DFT results

At the HSE06 level, PtSn4 [P3121] shows an electronic DOS in a window of about ±0.4 eV centered on the Fermi energy of 0.334 states/eV per atom.
At the HSE06 level, orthorhombic IrCuMo$_{4}$WTa [Pmm2] (biaxially strained by +2% in the (010) plane) shows an average volume per atom of 16 Å³ per atom.